{"compound": "F_O in low-density a-InGaZnO4 (4.75 g/cm³)", "system": "mean over 3 sites with 1 In + 1 Ga around the defect's anion", "method": "HSE06 hybrid DFT", "remark": "a learned potential made the glass; not checked against measurements; a lower hop is often missed; one hop doesn't show how mobile it is", "lowest single-hop migration barrier of F, charge +1 [eV]": 1.36}
{"compound": "hydrogen interstitial defect in amorphous In-Si-Zn oxide of metal composition In:Si:Zn = 3:1:2", "system": "average of 6 sites where the hydroxyl oxygen has 2 In and 1 Zn neighbors", "method": "HSE06 hybrid DFT", "remark": "a learned potential made the glass; not checked against measurements", "minimum single-hop proton migration barrier to another O, q = +1 [eV]": 0.72}
{"compound": "amorphous indium titanium oxide (In:Ti = 5:1 in atomic ratio) with interstitial hydrogen", "system": "mean across sites", "method": "HSE06 hybrid DFT", "remark": "a learned potential made the glass; not checked against measurements; in r2SCAN it would probably ionise first at some sites", "E_a,min of a single metal-to-metal H hop, q = -1 [eV]": 0.67}
{"compound": "hydrogen interstitial defect in amorphous Ga-Sn-Zn oxide of metal composition Ga:Sn:Zn = 1:2:4", "system": "mean across sites", "method": "HSE06 (relaxed in HSE06)", "remark": "a learned potential made the glass; not checked against measurements; a larger cell would probably lower r2SCAN's barrier at some sites", "E_a,min of the single hop from H on metal to hydroxyl, q = -1 [eV]": 0.90}
{"compound": "oxygen vacancy (V_O) in amorphous indium tungsten oxide with In:W = 5:1", "system": "averaged over 3 O sites, each coordinated by 1 In", "method": "HSE06 hybrid DFT", "remark": "a learned potential made the glass; not checked against measurements", "E_m,min for one vacancy hop, q = +2 [eV]": 0.74}
{"compound": "oxygen interstitial defect in amorphous In-Ga-Zn oxide of metal composition In:Ga:Zn = 1:1:2", "system": "mean across sites", "method": "HISS", "remark": "a learned potential made the glass; not checked against measurements; it may sooner change its charge at some sites; a lower hop is often missed", "lowest single-hop barrier (charge -2, the spare oxide ion moves on) [eV]": 0.96}
{"compound": "V_O defect in amorphous In-Ga-Zn oxide, In/Ga/Zn = 1/4/1", "system": "averaged over 7 sites whose O site has 2 Ga and 1 Zn neighbours", "method": "HSE06 hybrid DFT", "remark": "a learned potential made the glass; not checked against measurements", "E_m,min for one vacancy hop, q = +2 [eV]": 0.82}
{"compound": "O vacancy holding one H in amorphous Ga-Zn oxide (Ga:Zn = 2:1)", "system": "7 sites averaged, 3 Ga around the site", "method": "HSE06 hybrid DFT", "remark": "a learned potential made the glass; not checked against measurements", "E_a,min of the single hop from H on metal to hydroxyl, q = +1 [eV]": 1.47, "E_a,min of a single metal-to-metal H hop, q = +1 [eV]": 1.95}
{"compound": "an interstitial N2 molecule in amorphous In-Ga-Zn oxide (In:Ga:Zn = 2:1:3)", "system": "mean over sites beside voids", "method": "r2SCAN meta-GGA", "remark": "a learned potential made the glass; not checked against measurements; a lower hop is often missed; one hop doesn't show how mobile it is", "lowest E_m (single N2 hop, q = 0) [eV]": 1.70}
{"compound": "an O vacancy holding one H in amorphous In-Sb oxide (In:Sb = 5:1)", "system": "mean over sites", "method": "r2SCAN meta-GGA", "remark": "a learned potential made the glass; not checked against measurements; in r2SCAN it would probably ionise first at some sites", "E_a,min of the single hop from H on metal to hydroxyl, q = +1 [eV]": 0.86, "E_a,min of a single metal-to-metal H hop, q = +1 [eV]": 1.75}
{"compound": "fluorine interstitial defect in amorphous In-Ga-Zn oxide of metal composition In:Ga:Zn = 10:1:1", "system": "mean across sites", "method": "r2SCAN meta-GGA", "remark": "a learned potential made the glass; not checked against measurements; a lower hop is often missed; one hop doesn't show how mobile it is; the sites that gave a value needn't be typical", "lowest single-hop migration barrier of F, charge -1 [eV]": 1.12}
{"compound": "oxygen interstitial defect in amorphous In-Ga-Zn oxide of metal composition In:Ga:Zn = 2:3:1", "system": "mean across sites", "method": "DD-PBE0", "remark": "a learned potential made the glass; not checked against measurements; it may sooner change its charge at most sites; a lower hop is often missed", "lowest single-hop barrier (charge 0, the O-O bond passes to another pair of O) [eV]": 1.49}
{"compound": "fluorine interstitial defect in amorphous In-Ga-Zn oxide of metal composition In:Ga:Zn = 1:2:1", "system": "mean across sites", "method": "r2SCAN meta-GGA", "remark": "a learned potential made the glass; not checked against measurements; a lower hop is often missed; one hop doesn't show how mobile it is", "lowest single-hop migration barrier of F, charge -1 [eV]": 0.92}
{"compound": "V_O defect in amorphous In-Ga-Zn oxide, In/Ga/Zn = 5/1/3", "system": "averaged over 6 sites whose O site has 2 In and 2 Zn neighbours", "method": "HSE06 hybrid DFT", "remark": "a learned potential made the glass; not checked against measurements", "E_m,min for one vacancy hop, q = +2 [eV]": 0.75}
{"compound": "substitutional F on the O site in amorphous In-Zn-O (In:Zn = 1:2)", "system": "mean across sites", "method": "HSE06 hybrid DFT", "remark": "a learned potential made the glass; not checked against measurements; a lower hop is often missed; one hop doesn't show how mobile it is", "lowest single-hop migration barrier of F, charge +1 [eV]": 1.19}